Calculated properties

We ran r2SCAN+U+rVV10 on C6H12CaCoO12 (C2/c, No. 15) and found that its occupation n_2p per O atom is 4.9 and its normalized first moment of the occupied O 2p projected density of states about the VBM is -3.83 eV.
When B2C2Dy (P4/mbm, No. 127) is calculated with DFT-r2SCAN, the occupation n_5d per Dy atom is 1.8, the centre of gravity of the occupied Dy 5d states with respect to the Fermi energy is -4.77 eV, the occupation n_2p per B atom is 2.3, the occupation n_2p per C atom is 3.4 and the centre of gravity of the occupied C 2p states with respect to the Fermi energy is -5.59 eV.
When PbPt2Yb2 (P4/mbm, No. 127) is calculated with DFT-r2SCAN, the occupation n_6s per Pb atom is 1.4, the centre of gravity of the occupied Pb 6s states with respect to the Fermi energy is -8.93 eV, the occupation n_6p per Pb atom is 2.4 and the centre of gravity of the occupied Pb 6p states with respect to the Fermi energy is -2.85 eV.
When Fe3MgP2 (C2/m, No. 12) is calculated with DFT-r2SCAN, the occupation n_3d per Fe atom is 6.9, the centre of gravity of the occupied Fe 3d states with respect to the Fermi energy is -2.61 eV, the occupation n_3p per P atom is 4.1 and the centre of gravity of the occupied P 3p states with respect to the Fermi energy is -4.98 eV.
We ran DFT-r2SCAN on CaCo2Ga3 (Cmcm, No. 63) and found that its occupation n_3d per Co atom is 7.9, its centre of gravity of the occupied Co 3d states with respect to the Fermi energy is -2.32 eV, its occupation n_4s per Ga atom is 1.2, its centre of gravity of the occupied Ga 4s states with respect to the Fermi energy is -7.03 eV, its occupation n_4p per Ga atom is 2.6 and its centre of gravity of the occupied Ga 4p states with respect to the Fermi energy is -3.46 eV.
When InPt8Y3 (R3m, No. 160) is calculated with DFT-r2SCAN, the occupation n_4d per Y atom is 2.0, the centre of gravity of the occupied Y 4d states with respect to the Fermi energy is -3.26 eV, the occupation n_5d per Pt atom is 8.9, the centre of gravity of the occupied Pt 5d states with respect to the Fermi energy is -3.58 eV, the occupation n_5s per In atom is 1.3 and the centre of gravity of the occupied In 5s states with respect to the Fermi energy is -5.59 eV.
We ran DFT-r2SCAN on Ga2LaMg (Pnma, No. 62) and found that its occupation n_4p per Ga atom is 2.5 and its centre of gravity of the occupied Ga 4p states with respect to the Fermi energy is -2.04 eV.
When Ta(PO4)2 (Pnma) is calculated with DFT-r2SCAN, the occupation n_5d per Ta atom is 2.3, the normalized first moment of the occupied Ta 5d projected density of states about the VBM is -4.98 eV, the occupation n_3p per P atom is 1.0, the normalized first moment of the occupied P 3p projected density of states about the VBM is -5.29 eV, the occupation n_2p per O atom is 4.9 and the normalized first moment of the occupied O 2p projected density of states about the VBM is -3.10 eV.
When Eu2Sn3O8 (C2/m) is calculated with DFT-r2SCAN, the occupation n_5d per Eu atom is 0.8, the centre of gravity of the occupied Eu 5d states with respect to the Fermi energy is -5.85 eV, the occupation n_4f per Eu atom is 6.8, the centre of gravity of the occupied Eu 4f states with respect to the Fermi energy is -0.25 eV, the occupation n_5s per Sn atom is 0.7 and the centre of gravity of the occupied Sn 5s states with respect to the Fermi energy is -9.57 eV.
When As2BiCaO8 (I-4, No. 82) is calculated with DFT-r2SCAN, the occupation n_6s per Bi atom is 1.7, the centre of gravity of the occupied Bi 6s states with respect to the Fermi energy is -8.39 eV, the occupation n_6p per Bi atom is 1.2, the centre of gravity of the occupied Bi 6p states with respect to the Fermi energy is -4.51 eV, the occupation n_4s per As atom is 0.5 and the centre of gravity of the occupied As 4s states with respect to the Fermi energy is -8.50 eV.
When Ag2B2FeO6 (P-1, No. 2) is calculated with r2SCAN+U, the occupation n_4d per Ag atom is 9.7, the centre of gravity of the occupied Ag 4d states with respect to the Fermi energy is -2.54 eV, the occupation n_3d per Fe atom is 5.6, the centre of gravity of the occupied Fe 3d states with respect to the Fermi energy is -6.36 eV, the occupation n_2p per B atom is 1.0 and the centre of gravity of the occupied B 2p states with respect to the Fermi energy is -5.22 eV.
We ran DFT-r2SCAN on CdGa3Sr (I-4m2, No. 119) and found that its occupation n_4d per Cd atom is 9.9, its centre of gravity of the occupied Cd 4d states with respect to the Fermi energy is -9.40 eV, its occupation n_4s per Ga atom is 1.2, its centre of gravity of the occupied Ga 4s states with respect to the Fermi energy is -6.60 eV, its occupation n_4p per Ga atom is 2.6 and its centre of gravity of the occupied Ga 4p states with respect to the Fermi energy is -2.93 eV.
We ran DFT-r2SCAN on Co4CuGaSe8 (F-43m, No. 216) and found that its occupation n_3d per Cu atom is 9.7, its normalized first moment of the occupied Cu 3d projected density of states about the VBM is -2.34 eV, its occupation n_3d per Co atom is 7.7, its normalized first moment of the occupied Co 3d projected density of states about the VBM is -1.79 eV, its occupation n_4s per Ga atom is 1.1 and its normalized first moment of the occupied Ga 4s projected density of states about the VBM is -7.85 eV.
We ran DFT-r2SCAN on Ac2ZrP2N6 (R-3m) and found that its occupation n_3p per P atom is 1.6, its normalized first moment of the occupied P 3p projected density of states about the VBM is -5.72 eV, its occupation n_2p per N atom is 4.2 and its normalized first moment of the occupied N 2p projected density of states about the VBM is -3.16 eV.
We ran DFT-r2SCAN on calcium orthovanadate (Ca3V2O8) (R-3m, No. 166) and found that its occupation n_3d per V atom is 3.0, its normalized first moment of the occupied V 3d projected density of states about the VBM is -3.03 eV, its occupation n_2p per O atom is 5.0 and its normalized first moment of the occupied O 2p projected density of states about the VBM is -1.92 eV.
When Nb4RhTa3 (P4/mmm, No. 123) is calculated with DFT-r2SCAN, the occupation n_5d per Ta atom is 3.9, the centre of gravity of the occupied Ta 5d states with respect to the Fermi energy is -1.76 eV, the occupation n_4d per Nb atom is 4.2, the centre of gravity of the occupied Nb 4d states with respect to the Fermi energy is -2.03 eV, the occupation n_4d per Rh atom is 8.2 and the centre of gravity of the occupied Rh 4d states with respect to the Fermi energy is -3.31 eV.